Computed values

When a neutral O vacancy (site 3 of 3) in GeSi3O8 (space group Cmmm) (48-atom supercell, elemental reference states) is calculated with LDA (remark: doubtful: it includes the strain energy of another functional's geometry), the defect formation enthalpy ΔHf is 6.91 eV.

When a (0001) slab of β-trisilicon tetranitride (film thickness 7.3 Å) is calculated with PET-MAD-S 1.6 (machine-learned potential), the E_surf is 3.00 J/m2. In the lab, Si3N4 (phase not stated) shows a mean surface energy of 1.8 J/m² (powder, clean, not oxidised).

We ran vdW-DF2 on a neutral Cu vacancy in Ti2CuAl (space group Cmmm) (32-atom cell) and found that its density of states N(E) averaged over approximately EF ± 0.4 eV is 1.037 states/eV per atom.

When CuAg3O2 (space group R-3m) is calculated with MACE-MPA-0 (machine-learned potential), the isotropic shear modulus μ (Hill approximation) is 1.87 GPa, the Hill-averaged Young's modulus is 5.55 GPa, the max. Γ phonon freq. (computed cell) is 580.8 cm⁻¹, the E_mix (ref. Cu2O and Ag2O, both Pn-3m) is -11.85 meV per atom and the polycrystalline Poisson's ratio ν (Hill average) is 0.486.

When the (10-11) surface of Li6TeO6 (space group R-3) (10.0 Å film) is calculated with HSE06@PBE, the calculated energy gap is 4.39 eV.

We ran PBEsol on a (010) slab of PdAuSn8 (space group C222) (film thickness 17.4 Å) and found that its average nearest-neighbour interatomic distance is 2.774 Å, its separation of the film's two opposite outermost atomic planes is 14.28 Å and its minimum distance between any two atoms is 2.727 Å.

We ran PBE on a (001) slab of Ru2Pt (space group Immm) (film thickness 16.5 Å) and found that its average nearest-neighbour interatomic distance is 2.654 Å, its separation of the film's two opposite outermost atomic planes is 14.79 Å and its minimum distance between any two atoms is 2.619 Å.

When a 2D slab of Sb2SSeTe (space group R3m) (N = 2 layers) is calculated with HSE06@PBE (remark: doubtful), the VBM depth below vacuum is 4.41 eV.

We ran PBEsol on a sheet of Hf4S3Te3Se2 (remark: doubtful: it includes the strain energy of another functional's geometry) and found that its mixing energy relative to isostructural Hf4S3Se5 and Hf4S3Te5 sheets is 1.054 meV per atom.

When a neutral Ge vacancy (site 5 of 6) in SnSi5Ge6 (space group P3m1) (48-atom simulation cell) is calculated with r²SCAN+rVV10 (remark: doubtful: the moment doesn't fit the electron count, so bands are partly filled on this k-mesh), the total spin moment ms of the cell is 1.556 μB and the largest local magnetic moment (spin contribution) is 0.200 μB.

We ran PBE+D3(BJ) on a neutral S vacancy (next to 3 Hf) in HfNbS4 (space group P-3m1) (24-atom simulation cell) and found that its average nearest-neighbor outward relaxation at the defect site is 0.009 Å and its max. displacement of host atoms is 0.027 Å.

We ran PBE on a Ge-on-In substitution in In2AlP2Sb (space group I-4m2) (1 out of 10) (remark: doubtful) and found that its calculated largest gap near EF is 0.266 eV.